DFT results

With r2SCAN meta-GGA, we obtain for Zr4PSe5 (C2/m) a width of hyperbolic range of 0.39 eV and a mean interband ε2 from 800 to 2500 nm of 6.9.

Calculations on ScZn5 (C2/m) with r2SCAN meta-GGA yield a width of hyperbolic range of 0.00 eV and a mean interband ε2 from 800 to 2500 nm of 35.

Calculations on Ti4CoPd3 (P4/mmm) with r2SCAN meta-GGA yield a width of hyperbolic range of 0.00 eV and a mean interband ε2 from 800 to 2500 nm of 48.

With r2SCAN meta-GGA, we obtain for Zr5Al (P4/mmm) a width of hyperbolic range of 0.00 eV and a mean interband ε2 from 800 to 2500 nm of 44.

With r2SCAN meta-GGA, we obtain for SrCa3Ir (C2/m) a width of hyperbolic range of 0.00 eV and a mean interband ε2 from 800 to 2500 nm of 31.

With r2SCAN meta-GGA, we obtain for hcp Co (P63/mmc) a width of hyperbolic range of 0.00 eV and a mean interband ε2 from 800 to 2500 nm of 26.

With r2SCAN meta-GGA, we obtain for Pd8Ge2Te (C2/m) a width of hyperbolic range of 0.00 eV and a mean interband ε2 from 800 to 2500 nm of 37.

Calculations on SrPdCuAl (R3m) with r2SCAN meta-GGA yield a width of hyperbolic range of 0.18 eV and a mean interband ε2 from 800 to 2500 nm of 13.